DFT results

LDA run on AlCu [#221] (remark: doubtful: it includes the strain energy of another functional's geometry) finished: enthalpy of formation = -0.15 eV atom⁻¹; vs observed: AlCu (C2/m): formation enthalpy = -9.5 kcal/mol (298 K)
GGA-PBEsol run on GaAlAsP [#6], under uniaxial strain of -3% in the [010] direction finished: cell volume per atom = 21.2 Å³ per atom
PET-OMAD-S (machine-learned potential) run on KAg2NbS4 [I-42m] (remark: doubtful: it relaxed to a cell whose proportions differ from the given one's by over 8%) finished: G_Hill = 8.05 GPa, Hill Young's modulus E_H = 22.48 GPa, elastic stiffness c11 = 66.44 GPa, elastic stiffness c12 = 54.56 GPa, elastic stiffness c13 = 33.08 GPa, elastic stiffness c33 = 28.54 GPa
GGA-PBEsol run on Nb2CN [#164] finished: cell parameter a = 3.013 Å, c = 5.428 Å, density ρ = 8.241 g/cm3, average nearest-neighbor distance ⟨d_NN⟩ = 2.199 Å, shortest bond length from N to its first coordination sphere = 2.222 Å, d_max from N to its first coordination shell = 2.222 Å
BLYP run on ordered Sn1.5Ge1.5N4 [#6], +0.75% (001) biaxial strain finished: electron effective mass m* = 0.16 mₑ
MACE-MPA-0 (machine-learned potential) run on ScFeBC [#99] finished: cell volume per atom = 10.8 Å³ per atom
MACE-MPA-0 (machine-learned potential) run on HgCdSTe [#115] finished: enthalpy of formation = -0.33 eV atom⁻¹
GGA-PBE run on TaNbC [P3m1], -1.5% uniaxial strain along [0001] finished: average Poisson strain = 0.340 %
HSE06 run on ordered Sc0.75In0.25N [#65], under biaxial strain of +2.4% in the (001) plane, other dimensions fixed finished: calculated electronic band gap = 1.81 eV
GGA-PBEsol run on CsPbCl3 [#160], +1% (0001) biaxial strain finished: strain-induced change in total energy = 0.427 meV per atom, average in-plane stress (σ_xx + σ_yy)/2 (tensile > 0) = 0.205 GPa
PET-OMAD-S (machine-learned potential) run on BN [#187] finished: E − E_WZ = 2473 meV per atom
PBE+D3(BJ) run on Sn5SbAs6 [#8], +0.5% (100) biaxial strain (remark: doubtful: it includes the strain energy of another functional's geometry) finished: strain-induced change in total energy = 1.859 meV per atom
MACE-MPA-0 (machine-learned potential) run on SiGe2C [#156] (remark: doubtful: it includes the strain energy of another functional's geometry) finished: enthalpy of formation = 0.54 eV atom⁻¹
PBE+D3(BJ) run on ordered MoS1.5Te0.5 [#44], under uniaxial strain of +1.6% in the [100] direction finished: orientationally averaged effective hole mass (harmonic average) = 1.846 mₑ, strain-induced change in total energy = 2.594 meV per atom, applied uniaxial stress (σ > 0 for tension) = 2.792 GPa
LAK run on PbSnO2 [#28], under biaxial strain of +2% in the (001) plane, other dimensions fixed (remark: doubtful: the k-points may have missed a band edge, or a crossing of bands) finished: calculated minimum vertical band gap = 2.355 eV
r²SCAN run on K6Si2O7 [#14], +1.5% (100) biaxial strain finished: electron effective mass m* = 0.49 mₑ
HSE06 run on ordered Hf0.5Ti0.5O2 [#13], +1.6% (001) biaxial strain finished: calculated minimum vertical band gap = 4.711 eV
PET-OMat-S (machine-learned potential) run on Tl3AsSe3 [#160], sheared by +1.5% between the [1-100] and [11-20] axes finished: strain-induced change in total energy = 0.089 meV per atom, shearing stress = 0.062 GPa
GFN1-xTB (tight binding) run on Pb3SnSeTe3 [#123], under uniaxial strain of +0.5% in the [110] direction finished: cell volume per atom = 28.0 Å³ per atom
MACE-MPA-0 (machine-learned potential) run on Lu2AsBi [#166] finished: cell volume per atom = 26.3 Å³ per atom
r²SCAN run on CrMnPSb [#156], keeping the CrMnPAs lattice finished: magnetic moment per atom = 1.16 μB/atom
GGA-PBEsol run on SrSn2Si2 [#164] (remark: doubtful) finished: DOS within ~0.2 eV of E_F = 0.270 states/eV per atom
WC run on MnFe2Ni9 [P4/mmm] finished: DOS within ~0.4 eV of E_F = 0.788 states/eV per atom, degree of spin polarisation around E_F = -35.22 %, highest spin magnetic moment among all atomic sites = 3.284 Bohr magnetons
LDA run on Ta3Mo [#123], -2.25% (001) biaxial strain finished: cell parameter a = 4.449 Å, c = 3.298 Å, density ρ = 16.25 g/cm3, average nearest-neighbor distance ⟨d_NN⟩ = 2.769 Å, shortest bond length from Mo to its first coordination sphere = 2.769 Å, d_max from Mo to its first coordination shell = 2.769 Å
optB88-vdW run on ZrSnS2Se2, 2D form, -2% uniaxial strain along the shortest lattice vector (remark: doubtful: this method may have relaxed the cell to another structure than the given one) finished: strain-induced change in total energy = 3.872 meV per atom
GGA-PBEsol run on TiVSe2Te2, 2D form, biaxial strain ε_∥ = -1% finished: magnetic moment per atom = 0.20 μB/atom
SevenNet-l3i5 (machine-learned potential) run on Mn2OSe [#166] finished: elastic stiffness c11 = 81.17 GPa, elastic stiffness c12 = 102.1 GPa, elastic stiffness c13 = 72.54 GPa, elastic stiffness c33 = 178.0 GPa, elastic stiffness c44 = 48.18 GPa
PET-MAD-S 1.6 (machine-learned potential) run on CaMgS2 [#74] finished: cell volume per atom = 20.4 Å³ per atom
PBE+D3(BJ) run on Si2Bi2O [I4/mmm], at 3 GPa finished: DOS within ~0.2 eV of E_F = 0.363 states/eV per atom
GGA-PBE run on Ti2ZrMoSi4 [Pm], +3.6% uniaxial strain along [100], other dimensions held finished: average nearest-neighbor distance ⟨d_NN⟩ = 2.534 Å, shortest bond length from Si to its first coordination sphere = 2.428 Å, d_max from Si to its first coordination shell = 2.885 Å
LDA run on WTi3O8 [#12] finished: DOS within ~0.4 eV of E_F = 0.545 states/eV per atom, highest spin magnetic moment among all atomic sites = 0.000 Bohr magnetons
PBE+U run on Gd2Rh9B6 [P6/mmm] finished: highest spin magnetic moment among all atomic sites = 6.900 Bohr magnetons